Simulation summary

layered hexagonal MoMgN2; derived from HSE06, and from the study of doping limits (r²SCAN, against HSE06's band edges); energy difference between the n-type and p-type doping limits 3.34 eV
Ca4Te3S (P4/mmm); derived from HSE06, and from the study of doping limits (r²SCAN+rVV10, against HSE06's band edges); energy difference between the n-type and p-type doping limits 3.32 eV